Calculated properties

Within HSE06 on r2SCAN+rVV10 geometries, a vacuum-separated Hf0.5Zr0.5O2 (100) slab containing 2 cation planes and constructed from the non-centrosymmetric orthorhombic structure (space group Pca2_1) (c as the polar axis, Hf layers alternating with Zr layers, each surface carrying 2 adsorbed H2O per 26 Å²) (remark: not checked against measurements; sensitive to the arrangement of H) is found to have a difference in vacuum energy level, positively poled face minus negatively poled face of -0.16 eV.
a vacuum-separated HfO2 (001) slab containing 6 cation planes and constructed from the non-centrosymmetric orthorhombic structure (space group Pca2_1) (polarization along c, 1 NH2⁻ adsorbed on the positive surface and 1 H⁺ on the negative surface per 26 Å² cell) was studied in r2SCAN on r2SCAN+rVV10 geometries (remark: not checked against measurements; sensitive to the arrangement of H), where its difference in vacuum energy level, positively poled face minus negatively poled face equals -1.30 eV.
a free-standing (111) film of 5 cation layers cut from polar orthorhombic (Pca21) ZrO2 (polar axis c, with 3 NH3 taken up on each face per 46 Å² cell) was studied in LDA on r2SCAN+rVV10 geometries (remark: not checked against measurements; sensitive to the arrangement of H), where its difference in vacuum energy level, positively poled face minus negatively poled face equals -1.19 eV.
Within LDA on r2SCAN+rVV10 geometries, a freestanding AlN thin film with (0001) orientation and 6 cation layers derived from the wurtzite structure (P63mc) (2×2 in-plane supercell, A = 33 Å², 4 NH2⁻ added to the positive termination and an equal number of H⁺ to the negative one) (remark: not checked against measurements; unsure, as the film's gap is nearly or fully closed in r2SCAN+rVV10; sensitive to the arrangement of H) is found to have a difference in vacuum energy level, positively poled face minus negatively poled face of 2.51 eV.
a freestanding GaN thin film with (0001) orientation and 3 cation layers derived from the wurtzite structure (P63mc) (2×2 in-plane supercell, A = 35 Å², 3 OH⁻ added to the positive termination and an equal number of H⁺ to the negative one) was studied in r2SCAN on r2SCAN+rVV10 geometries (remark: not checked against measurements; sensitive to the arrangement of H), where its difference in vacuum energy level, positively poled face minus negatively poled face equals 2.44 eV.